Computed values

According to HSE06, interstitial Mg in GaP has a nearest-neighbor Mg-P distance (charge state +2) of 2.41 Å and a nearest-neighbor Mg-P distance (charge state 0) of 2.39 Å.